Computed values

With PBE+D3(BJ), we obtain for a 2D sheet of ScSbSe$_{2}$Te in R3m (3-layer slab) (remark: doubtful) a work function of 6.07 eV.
With LDA, we obtain for a (001) slab of PdTe$_{2}$ in Pa$\bar{3}$ (film 13.3 angstroms in thickness) a work function of 4.85 eV.
Calculations on a (110) slab of cubic GaMn$_{3}$ in Fm$\bar{3}$m (film 4.0 angstroms in thickness) with LDA (remark: not the ground state; doubtful) yield a work function of 5.03 eV.
With PBE, we obtain for a thin film exposing the (110) face of AlTa (roughly 12 Å in thickness, corresponding to a {100} face of the cubic parent) a work function of 4.13 eV.
With PBE, we obtain for a 2D sheet of ordered W$_{0.5}$Mo$_{0.5}$O$_{3}$ in Amm2 (3-layer slab) (remark: doubtful) a work function of 8.73 eV.
Calculations on a 2D sheet of ZrTaS$_{4}$ in P2/m (2-layer slab) with r²SCAN+rVV10 yield a work function of 5.31 eV.
Calculations on a (110) slab of Hf$_{2}$CN in P4/mmm (film 6.9 angstroms in thickness) with PBE yield a work function of 2.86 eV.
With PBE+D3(BJ), we obtain for a sheet of CoSe in P4/nmm (3 layers) a work function of 4.25 eV.
Calculations on the (11-20) surface of RuIr in R-3m (8.1 Å film) with revPBE yield a work function of 4.42 eV.
Calculations on the (11-20) surface of AuCoAs2 in P-3m1 (3.8 Å film) with PBE yield a work function of 4.54 eV.
With PBEsol, we obtain for a (10$\bar{1}$0) slab of PtRh in R$\bar{3}$m (film 3.9 angstroms in thickness) a work function of 5.37 eV.
With PBEsol, we obtain for a (100) slab of TiHfN in Cmmm (film 7.0 angstroms in thickness) a work function of 3.62 eV.
With r²SCAN+rVV10+SOC, we obtain for the (001) surface of WMo2Si6 in C222 (13.2 Å film) a work function of 4.22 eV.
Calculations on a (010) slab of Sn$_{2}$CuPt in Pnnm (film 14.1 angstroms in thickness) with LDA yield a work function of 4.61 eV.
Calculations on the (11-20) surface of WC-type MoN in P-6m2 (4.3 Å film) with PBE yield a work function of 4.08 eV. In experiments on MoN (phase not stated), the work function is 5.33 eV (capacitor top electrode material).
With LDA, we obtain for a (100) slab of Hf$_{4}$CN$_{2}$ in I4/mmm (film 8.9 angstroms in thickness) a work function of 3.23 eV.
With PBE, we obtain for a (11$\bar{2}$0) slab of Nb$_{2}$CO in P$\bar{6}$m2 (film 9.0 angstroms in thickness) a work function of 4.03 eV.
With LDA, we obtain for a (010) slab of FeB-type HfSi in Pnma (film 7.6 angstroms in thickness) a work function of 3.89 eV.
With RPBE, we obtain for a (101) film of NiCu (about 8 Å thick ({111} on the underlying cubic axes)) a work function of 4.85 eV.
With PBE, we obtain for a (100) slab of TaVO$_{4}$ in Cmmm (film 13.1 angstroms in thickness) a work function of 4.23 eV.
Calculations on a (001) slab of NbTi$_{2}$CN$_{2}$ in Immm (film 4.6 angstroms in thickness) with PBE yield a work function of 3.05 eV.
Calculations on a (010) slab of Pb$_{3}$Se$_{2}$Te in C2/c (film 6.6 angstroms in thickness) with AM05 yield a work function of 4.33 eV.
Calculations on a (001) slab of PtCoGeSi in P2$_{1}$ (film 5.5 angstroms in thickness) with PBE yield a work function of 5.21 eV.
Calculations on a sheet of Fe2SSe in P4mm (1 layer) with LDA (remark: doubtful) yield a work function of 5.04 eV.